Computed values

HSE06 predicts that Ge$_3$Si$_2$C (P3m1, trigonal) has a density of states N(E) averaged over approximately E$_F$ ± 0.4 eV of 0.058 states/eV per atom. HSE06 predicts that Pd$_2$Nb (Immm, orthorhombic) (P = 3 GPa) has a density of states N(E) averaged over approximately E$_F$ ± 0.2 eV of 0.477 states/eV per atom and an avg. Fermi velocity v$_F$ of 6.870 10⁵ m/s. LAK gives Sn$_2$NiPd (P4mm, tetragonal) (biaxially strained by +1.5% in the (001) plane) a density of states N(E) averaged over approximately E$_F$ ± 0.2 eV of 0.356 states/eV per atom and an avg. Fermi velocity v$_F$ of 6.410 10⁵ m/s. TM gives Co$_3$NbSi$_2$ (P4/mmm, tetragonal) a magnetization M of 0.19 μB/atom.